Compound  Symmetry  Case  Method  Lowest optical phonon at the zone centre (negative if imaginary) [cm⁻¹]
monoclinic ordered Si₀.₅Ge₀.₅  P2₁/m, No. 11  +1% (001) biaxial strain  r2SCAN meta-GGA  90.38
monoclinic NbGeSiO₆  P2, No. 3  -  DFT (PBEsol)  -64.28